Formula & Space group & Method & Remark & net magnetization [μB per atom] \\
\hline
AuNb$_6$Sb & Pm$\bar{3}$, no. 200 & r2SCAN & - & 0.00 \\
Zn$_2$TiO$_4$ (zinc orthotitanate) & P4$_3$22, no. 95 & r2SCAN+rVV10 & - & 0.00 \\
Bi4CdO8 & P-1 & r2SCAN & - & 0.00 \\
Al$_{18}$Co$_8$Mn$_9$As & C2/m, no. 12 & r2SCAN & - & 0.64 \\
Cu$_5$Y$_{18}$KSi$_6$S$_{42}$ & R3, no. 146 & r2SCANh & - & 0.00 \\
Sc$_3$O$_7$As & R3m, no. 160 & HSE06 & - & 0.00 \\
rock-salt SrS & Fm-3m & r2SCAN+rVV10 & - & 0.00 \\
YbCl$_2$ (ytterbium(II) chloride) & Pbca, no. 61 & r2SCAN & - & 0.00 \\
RbGaSe2 & C2/c & r2SCAN+rVV10 & - & 0.00 \\
CuHfGeAs & P4/nmm, no. 129 & r2SCAN+rVV10 & - & 0.00 \\
orthorhombic germanium monosulfide & - & rev-vdW-DF2 & - & 0.00 \\
Cu$_4$La$_2$Ge$_3$As & P4mm, no. 99 & r2SCAN & - & 0.00 \\
Al$_7$Ga$_{24}$BN$_{32}$ & P1, no. 1 & r2SCANh & - & 0.00 \\
Ca$_2$O$_2$F$_2$ & P$\bar{3}$m1, no. 164 & r2SCAN+rVV10 & - & 0.00 \\
orthorhombic Ca$_3$AsN & - & r2SCAN+rVV10 & - & 0.00 \\
NiAs-type magnesium polonide & - & r2SCAN+rVV10 & - & 0.00 \\
In$_2$Au$_2$Ba & Pnma, no. 62 & r2SCAN & - & 0.00 \\
Th$_2$GeI$_2$ & R$\bar{3}$m, no. 166 & rVV10 & - & 0.00 \\
Zn$_{16}$Hg$_8$Mg$_8$TeSe$_{31}$ & Cm, no. 8 & HSEsol & - & 0.00 \\
InAuNb$_6$ & Pm$\bar{3}$, no. 200 & r2SCAN & - & 0.00 \\
RuN2 & Pnnm & PBEsol & - & 0.00 \\
Al4As3N & P-43m & r2SCAN & - & 0.00 \\
Sc$_4$Nb$_4$TeO$_{48}$P$_8$S$_3$ & P1, no. 1 & r2SCANh & - & 0.00 \\
Ga$_5$Pd$_2$Sc$_5$ & Immm, no. 71 & r2SCAN & - & 0.00 \\
CdPd$_{12}$Ti$_3$ & P4/mmm, no. 123 & BEEF-vdW & - & 0.00 \\
Li2BaGeO4 & I-42m & HSE06+D3 & - & 0.00 \\
MnZrGe$_2$ & Pbam, no. 55 & r2SCAN & - & 0.00 \\
Zn$_3$Sc$_3$N & Fd$\bar{3}$m, no. 227 & r2SCAN+rVV10 & - & 0.00 \\
Ti$_2$Ba$_3$O$_7$ & I4/mmm, no. 139 & HSE06 & - & 0.00 \\
InNi$_2$Th & Pmma, no. 51 & r2SCAN & - & 0.00 \\
Cu2CdSiSe2S2 & C2 & r2SCAN+rVV10 & - & 0.00 \\
Mo$_2$NbTi$_2$ & R$\bar{3}$m, no. 166 & r2SCAN & the magnetic order is undecided & 0.06 \\